Computed values

diffusion of the pair of substitutional Cu and a vacancy on N sites along the Σ3 (112)[1-10] symmetric tilt grain boundary in rock-salt TiN | PBEsol (remark: not checked against measurements) | segregation energy from the same defect in bulk TiN (negative if bound): -3.97 eV